DFT results

Ag3CrCl7 (Cm) | HSE06 | highest Cr on-site moment magnitude within atom-centered spheres: 2.74 μ_B | highest Ag on-site moment magnitude within atom-centered spheres: 0.22 μ_B | highest Cl on-site moment magnitude within atom-centered spheres: 0.16 μ_B
ScNiCsBr6 (P312, trigonal) | HSE06 | highest Ni on-site moment magnitude within atom-centered spheres: 1.66 μ_B
TiCrO4 (P2/c, monoclinic) | HSE06 | highest Cr on-site moment magnitude within atom-centered spheres: 1.71 μ_B
ZrCeF7 (P21, monoclinic) | HSE06 | highest Ce on-site moment magnitude within atom-centered spheres: 0.94 μ_B
Zr11VO24 (Pmm2) | HSE06 | highest V on-site moment magnitude within atom-centered spheres: 0.78 μ_B
Co3Cu3Te2O16 (P1, triclinic) | HSE06 | highest Cu on-site moment magnitude within atom-centered spheres: 1.06 μ_B | highest O on-site moment magnitude within atom-centered spheres: 0.56 μ_B | highest Co on-site moment magnitude within atom-centered spheres: 0.20 μ_B
TiFe2Ba3O9 (P63mc, hexagonal) | HSE06 | highest Fe on-site moment magnitude within atom-centered spheres: 4.00 μ_B | highest O on-site moment magnitude within atom-centered spheres: 0.11 μ_B
RuLiCs2Br6 (P-3m1, trigonal) | HSE06 | highest Ru on-site moment magnitude within atom-centered spheres: 0.82 μ_B
WMnYRbO6 (P21, monoclinic) | HSE06 | highest Mn on-site moment magnitude within atom-centered spheres: 4.05 μ_B
CoCd2PbF8 (P2/m, monoclinic) | HSE06 | highest Co on-site moment magnitude within atom-centered spheres: 2.72 μ_B
Fr2WI6 (Fm-3m) | HSE06 | highest W on-site moment magnitude within atom-centered spheres: 1.49 μ_B
Ti6BaO12 (C2/m, monoclinic) | HSE06 | highest Ti on-site moment magnitude within atom-centered spheres: 0.33 μ_B